Computed values

bare W(110) surface, reaction Hf(MeCp)2Me(OMe) → C14H19HfO* + H* (by C-H scission; Hf(MeCp)2Me(OMe) = methoxo(methyl)bis(methylcyclopentadienyl)hafnium) at a full inhibitor layer of 3-hexyne (bound by hexyne → C6H9* + ½ H2; 3.4 per nm²), less one molecule per cell,, surface cell area 1.48 nm²
functional: rev-vdW-DF2//r2SCAN+rVV10
remark: not checked against measurements
ΔE<sub>r</sub> for forming the adsorbed products from the non-interacting reactants: -0.64 eV

gaseous V(O)H2⁺, triplet, rearranged, cation of: dihydridooxovanadium
functional: B2GP-PLYP-D3(BJ)//ωB97X-D3(BJ)
remark: the singlet is spin-contaminated, so the true gap is probably about twice this
E<sub>el</sub>(S = 0) − E<sub>el</sub>(S = 1): 0.24 eV

gaseous HfCl2(OH)2, name: dichlorodihydroxohafnium
functional: ωB97M-V//ωB97X-D3(BJ)
weight of Cl-centered 3p orbitals in the vertical-ionization hole orbital: 93 %
weight of O-centered 2p orbitals in the vertical-ionization hole orbital: 6 %
r<sub>rms</sub> of the orbital vacated on vertical ionisation: 2.2 Å

wurtzite ZnO (space group P63mc), Sb on Zn's site, charge +2, spin 1/2, about C3v symmetry, nucleus: Zn with 4 O at 1.96 to 2.05 Å, 5.16 Å from the atom with the most spin
functional: DD-PBE0 on HSE06 geometries
remark: this charge is never the stable one
⁶⁷Zn quadrupolar coupling constant C<sub>Q</sub>: 12.7 MHz
site spin magnetisation (Voronoi-cell integration): 0.002 electrons

bare CoSi2(111), ending in a Si-Co-Si trilayer, surface Co atom (bonded to 7 Si, and to C of the adsorbate; 0.4 Å below the adsorbate-free surface's top heavy atom) beside reacted CF3COOH (split into OH (on Co and Si) and C2F3O (on Co and Si)), coverage 0.91 per nm²
functional: r2SCAN+rVV10
remark: other products may be lower
minimum bond distance r<sub>min</sub>(Co–Si): 2.20 Å
d<sub>max</sub>(Co–Si): 2.45 Å
Co–C(ads) bond length: 1.83 Å

gaseous NHBr2⁻, doublet, in loosely held pieces, anion of: dibromoamine
functional: ωB97X-D3(BJ)
vibrational wavenumber in the harmonic approximation (mode 1 out of 6, lowest first): 48 cm⁻¹
vibrational wavenumber in the harmonic approximation (mode 2 out of 6, lowest first): 186 cm⁻¹
vibrational wavenumber in the harmonic approximation (mode 3 out of 6, lowest first): 481 cm⁻¹
vibrational wavenumber in the harmonic approximation (mode 4 out of 6, lowest first): 666 cm⁻¹
vibrational wavenumber in the harmonic approximation (mode 5 out of 6, lowest first): 1332 cm⁻¹
vibrational wavenumber in the harmonic approximation (mode 6 out of 6, lowest first): 3069 cm⁻¹

the gas-phase dissociation SeF → Se + F
functional: B2GP-PLYP-D3(BJ)//ωB97X-D3(BJ)
remark: not checked against measurements
dissociation energy at 0 K: 3.34 eV

Si-doped zinc-blende AlN (18.8% of cation sites) with 6.25% compensating cation vacancies, 0 GPa, Al<sub>36</sub>Si<sub>9</sub>N<sub>48</sub> quasirandom supercell, single configuration
functional: PBEsol
remark: not checked against measurements
energy relative to the wurtzite-type (B4) structure: 60.6 meV per formula unit

bare Mo(110) surface, reaction [C4H9O3P]H* + Hf(NMe2)4 → [C4H9O3P]Hf(NMe2)3* + HNMe2 (Hf(NMe2)4 = tetrakis(dimethylamido)hafnium) at a full inhibitor layer of butylphosphonic acid (bound by BuPO3H2 → PC4H10O3* + ½ H2; 5.9 per nm²), surface cell area 1.54 nm²
functional: r2SCAN+rVV10
remark: not checked against measurements; from a constrained structure, not a true saddle
energy of the transition state with respect to the separated reactants: 5.12 eV
surface reaction barrier starting from the adsorbed state: 5.67 eV

amorphous In-Ga-Zn-O (In:Ga:Zn = 5:1:3), In atom (neighbours O at 2.15, 2.21, 2.22, 2.34 and 2.48 Å; H at 1.86 Å; nearest metal Zn at 3.12 Å; 1.86 Å from the defect) at an O vacancy holding one H (charge +1; as H on metal; the missing O was bonded to 3 In and 1 Zn; nearest metals In at 2.0 Å, In at 2.2 Å, Zn at 2.2 Å, In at 2.7 Å and In at 3.5 Å)
functional: LAK on r2SCAN geometries
remark: such values missed their lab check, which had only other elements; a learned potential made the glass; the sign means little, as η is near 1
C_Q (e²qQ/h) of ¹¹⁵In: 162 MHz
quadrupolar asymmetry: 1

amorphous In-Ga-Zn-O (In:Ga:Zn = 2:1:2), O atom (bonded to 2 In and 2 Zn at 1.91 to 2.16 Å), defect-free, melt-quenched sample 3
functional: r2SCAN with semicore states
remark: such values missed their lab check; a learned potential made the glass
¹⁷O NMR quadrupolar coupling parameter C_Q: 2.60 MHz

wurtzite AlN (space group P63mc), P on Al's site, charge -1, spin 1/2, about Cs symmetry, nucleus: Al with 4 N at 1.82 to 1.91 Å, 3.5 Å from the atom with the most spin, mean of 2 alike
functional: r2SCAN on HSE06 geometries
remark: this charge is never the stable one; the isotropic part lacks core polarization
a<sub>iso</sub>(²⁷Al): -8.04 MHz
²⁷Al anisotropic hyperfine constant b (A∥ = a + 2b): -0.42 MHz

low-density amorphous InGaZnO<sub>4</sub> (5.24 g/cm³), Zn atom (bonded to 3 O at 1.80 to 2.04 Å), defect-free, melt-quenched sample 6
functional: r2SCAN
remark: such values missed their lab check; a learned potential made the glass; the sign means little, as η is near 1
⁶⁷Zn C_Q: -49.2 MHz
quadrupolar asymmetry: 0.90

La_Hf + V_O complex at the (010)-plane 180° domain wall in Pca2₁ orthorhombic HfO<sub>2</sub>, tetragonal distortion in phase across the boundary, polar layers not offset, net charge +1, pair at nonpolar parent coordinates (0, 0, 0) and (0.25, -0.25, -0.25), O site of coordination number 3, 53 Å² of boundary per pair
functional: HSE06 on r2SCAN+rVV10 geometries
remark: not checked against measurements; the defect's form is only metastable; uncorrected for its images' field, which can attract the wall; the defect changes its form as the wall passes
absolute difference in defect energy between the two domains: 0.359 eV

gas-phase ion-pair formation e⁻ + V(OiPr)3 → V(OiPr)2⁻ + OiPr⁺ (rearranged) + e⁻
functional: PBE0-D3(BJ)//ωB97X-D3(BJ)
remark: not checked against measurements
thermodynamic energy threshold E<sub>thr</sub> at 0 K: 8.86 eV

a 5-layer stack of WS2 in AbA CaC AbA BaB AbA stacking, sites lettered from the bottom, anions in capitals
functional: HSE06 on r2SCAN+rVV10 geometries
remark: not checked against measurements
E<sub>C</sub>(K) − E<sub>vac</sub>,top: -3.853 eV
fraction of the CBM state localized on layer 1 from the bottom: 0.00 %
fraction of the CBM state localized on layer 2 from the bottom: 100 %
fraction of the CBM state localized on layer 3 from the bottom: 0.00 %
fraction of the CBM state localized on layer 4 from the bottom: 0.00 %
fraction of the CBM state localized on layer 5 from the bottom: 0.00 %